First-principles data

CaIn3Pd4 (Im-3m, no. 229) / PET-OMAD-S (machine-learned potential) / transverse speed of sound in a polycrystal 1.849 km/s / elastic Debye temperature 238.0 K
Li2SiSe2S (Cc) / DFT (PBEsol) / transverse speed of sound in a polycrystal 2.138 km/s / elastic Debye temperature 257.1 K
Ti4Pt4Pb3Si (Pmm2) / DFT (PBEsol) / transverse speed of sound in a polycrystal 2.133 km/s / elastic Debye temperature 265.1 K
BeZn2SSe2 (Imm2) / DFT (PBEsol) / transverse speed of sound in a polycrystal 2.773 km/s / elastic Debye temperature 342.5 K
KLi2Bi (Pmmn, no. 59) / DFT (PBEsol) / transverse speed of sound in a polycrystal 1.669 km/s / elastic Debye temperature 180.7 K
Na3Ag3SbAs (R3m, no. 160) / PET-OMat-S+D3(BJ) (machine-learned potential) / transverse speed of sound in a polycrystal 1.493 km/s / elastic Debye temperature 174.7 K
Sc2Pt2BiSb (P-4m2) / DFT (r2SCAN) / transverse speed of sound in a polycrystal 2.293 km/s / elastic Debye temperature 271.8 K
TaNb2Mn3Co3Ga3 (Imm2) / MACE-MPA-0 (machine-learned potential) / transverse speed of sound in a polycrystal 2.983 km/s / elastic Debye temperature 417.5 K